Formula; Case; Method; Remark; Result
O vacancy near the interface of SiO2 on polar 4H-SiC surfaces; 4.0 Å into the amorphous SiO2 from interface 1, the Si face, (0001), of 4H-SiC against SiO2, at a site bonded to 2 Si; HSE06 hybrid DFT; one site in one model; "net spin moment (charge state +1) 1 μB; shortest distance across the vacancy, Si-Si (charge state +1) 3.08 Å; largest Hirshfeld spin of one atom, on Si (charge state +1) 0.68 μB"
an O dangling bond (backed by one Si) with Cl in place of the O near the interface of SiO2 on Si(001) (model 3); 5.4 Å into the amorphous SiO2 from interface 1; HSE06 hybrid DFT; one site in one model; "net spin moment (charge state 0) 0.00 μB; length of the Cl atom's shortest bond, to Si (charge state 0) 2.029 Å; intrinsic atomic orbital (IAO) charge of the Cl atom (charge state 0) -0.31 e"